Simulation summary

Task: estimate the r2SCAN+rVV10 result for NbTiN2 [#123] (-2.4% biaxial strain in the (001) plane).
Answer: computed band-gap energy 0.00 eV